* PbGe2Si5 in I-42m, no. 121: GLLB-SC hole mass (harmonic mean over directions) 0.162 m_e
* FeIr4Ge3 in P4/mmm, no. 123: DFT-PBEsol lowest optical phonon at the zone centre (negative if imaginary) 36.84 cm⁻¹
* Hg3Mg5S5Se3 in P3m1, no. 156: PET-MAD-S 1.6 (machine-learned potential) volume 25 Å³ per atom
* Sc2GaP in R-3m, no. 166: r2SCAN+SOC density of states within about 0.2 eV of the Fermi level 0.398 states/eV per atom, mean Fermi velocity 5.735 10⁵ m/s